With PBEsol, we obtain for the band of the Si-O stretch of O bonded to Hf and Si (mixed with the Hf-O stretch of O bonded to Hf and Si; O-C stretch of CH3 bonded to O; one mode per cell) at the reacting site before the step O-Hf(OMe)3* + H2O → O-Hf(OH)(OMe)2* + MeOH (earlier: Hf(OMe)4 monomer binds at O-H and loses OMe as MeOH) on α-cristobalite SiO2(101) with 4.9 single silanols per nm² (1.6 nm² cell) (remark: such values missed their lab check in r2SCAN+rVV10) a harmonic normal-mode frequency of 1021 cm^-1.